tetragonal Fe₆GeSi (P4/mmm, no. 123) (+1% (001) biaxial strain) was studied in DFT (PBE), where its net magnetic moment μ equals 1.6 μ_B/atom.